Computed values

tetragonal TiY4N5 in I4/m by BEEF-vdW -> enthalpy of formation -1.6 eV atom⁻¹
rhombohedral Na3SbF6 in R3 by MS-PBEl (remark: doubtful: it includes the strain energy of another functional's geometry) -> enthalpy of formation -2.5 eV atom⁻¹
trigonal In2AgAu3 in P3m1 by PET-OMat-S (machine-learned potential) -> enthalpy of formation -0.1 eV atom⁻¹
Cu2AuAl in P4/mmm by HSE (remark: doubtful: it includes the strain energy of another functional's geometry) -> enthalpy of formation -0.2 eV atom⁻¹
rhombohedral Nb2W3Ta2 in R-3m by PET-OMat-S (machine-learned potential) -> enthalpy of formation 0.0 eV atom⁻¹
cubic Pt3Ta in Pm-3m by LDA -> enthalpy of formation -0.6 eV atom⁻¹
cubic AlIrNbLi in F-43m by LDA -> enthalpy of formation -0.7 eV atom⁻¹
monoclinic VPbO3 in P2_1/m, ferromagnetic order by optB88-vdW (remark: doubtful: it includes the strain energy of another functional's geometry) -> enthalpy of formation -2.2 eV atom⁻¹